DFT results

GFN1-xTB (tight binding) gives InAl2Ga2BP6 (Cm) an enthalpy of mixing ΔH_mix from the Cm end members InGa4BP6 and InAl4BP6 of -34.17 meV atom⁻¹.